Computed values

compound & symmetry & method & volume [Å³/atom] \\
\hline
Ca5Ag4Mg5F24 & P21/c & r²SCAN+rVV10 & 12 \\